Formula & Space group & Case & Theory & Remark & Result \\
\hline
monoclinic HfO$_2$ & P2$_1$/c & Nb–Sr defect pair ($\mathrm{Nb_{Hf}}$–$\mathrm{Sr_{Hf}}$), in its lowest form at each charge & HSE06 & not checked against measurements & lowest principal value of the elastic dipole tensor for q = -1, E$_F$ = E$_{VBM}$ (positive = expansive) 7.4 eV; second-largest principal value of the elastic dipole tensor P$_{ij}$ at q = -1 with the Fermi level at the valence band edge (positive sign for expansion) 13.1 eV; maximum principal elastic dipole, charge -1, E$_F$ − E$_{VBM}$ = 0 (positive for expansion) 18.6 eV \\
hexagonal GaN & - & Mn–vacancy defect pair ($\mathrm{Mn_{Ga}}$–$\mathrm{V_{Ga}}$), charge +1, spin 2, about C1 symmetry, nucleus: Ga with 4 N at 1.92 to 1.95 Å, 5.57 Å from the atom with the most spin & r2SCAN on HSE06 geometries & a state with opposed spins is lower; the ground state is unsure & ⁶⁹Ga quadrupolar coupling constant C$_Q$ 11.2 MHz; net spin within the atom's Voronoi cell -0.007 electrons \\
amorphous 1:3:6 indium-gallium-zinc oxide & - & O atom (bonded to 1 In and 2 Zn at 1.92 to 2.02 Å), defect-free, quenched sample 7 & HSE06 on r2SCAN geometries & such values missed their lab check; a learned potential made the glass & ¹⁷O quadrupole coupling C_Q (eQV_zz/h) 5.79 MHz \\
gaseous GaCl(NH3) & - & name: amminechlorogallium & G0W0@ωB97X-D3(BJ)//ωB97X-D3(BJ) & not checked against measurements & E$_B$ of occupied level 8 (numbered from the HOMO, degenerate levels grouped) 25.6 eV; E$_B$ of occupied level 9 (numbered from the HOMO, degenerate levels grouped) 25.9 eV; E$_B$ of occupied level 10 (numbered from the HOMO, degenerate levels grouped) 28.7 eV \\
α-cristobalite SiO$_2$(101) surface with 4.9 single silanol groups per nm² & - & C atom (in a molecule with no bond to the surface; bonded to 3 H and Hf; one of 2 alike) of intact adsorbed HfCp2Me2, coverage 0.61 per nm² & r2SCAN ΔSCF on r2SCAN+rVV10 geometries & not checked against measurements & core-level C 1s binding-energy shift (relative to C bonded to 3 H and Hf in gaseous HfCp2Me2) -0.26 eV; initial-state part of the C 1s shift (relative to C bonded to 3 H and Hf in gaseous HfCp2Me2) 0.24 eV; final-state (screening) part of the C 1s shift (relative to C bonded to 3 H and Hf in gaseous HfCp2Me2) -0.50 eV \\
heavily doped AlSb (F-43m) with 1.56% substitution of Sb by C ([C] = 2.7×10²⁰ cm⁻³) & - & periodic array of neutral dopants, at the undoped r2SCAN+rVV10 lattice, no spin-orbit coupling & TASK on r2SCAN geometries & the same calculation in HSE06 missed its lab check & theoretical ΔE$_g$ (undoped host, same hole density, jellium background) 0.010 eV; optical effective mass of the undoped host with the same number of holes in a jellium background 0.395 m₀; bare plasma frequency ω$_p$ of the pristine host at equal hole density in a uniform neutralising background 0.967 eV \\
low-density a-InGaZnO$_4$ (ρ = 4.75 g/cm³) & - & O atom (bonded to 2 In and 1 Ga; 3.85 Å from the defect) at two interstitial H from a split H2 (charge 0; as one H on metal and a hydroxyl; the metals nearest to either H are Zn at 1.9 Å, In at 1.9 Å, Ga at 2.4 Å, In at 2.5 Å and Zn at 3.2 Å) & LAK on r2SCAN geometries & such values missed their lab check; a learned potential made the glass & ¹⁷O quadrupole coupling C_Q (eQV_zz/h) 4.20 MHz \\
clean Ge(001)-(2×1) apart from the reaction site & - & reaction BCl* → B* + Cl* (decomposition of an adsorbed fragment; the group's Cl moves to a surface Ge atom that is bonded to its site) bridging neighbouring atoms of two dimers in one row (Ge and Ge), 2.56 nm² cell & r2SCAN+rVV10 & this method missed its lab check on barriers; the reference surface relaxed to a lower form; the surface rearranged as it relaxed & energy barrier 1.46 eV; reverse barrier 0.90 eV \\